r2SCAN predicts that TiAl₂ in Cmmm (+1.5% (001) biaxial strain) has a N(E) within ~0.2 eV of EF of 0.421 states/eV per atom. PET-OMat-S (machine-learned potential) predicts that Cd₃ZnS₄ in P4̄3m has an atomic volume of 24.5 Å^3/atom. PBEsol predicts that InAlSb₂ in R3m has an atomic volume of 31.8 Å^3/atom. PBE predicts that monoclinic Ba₂BiTaO₆ has a formation energy of -2.54 eV/atom.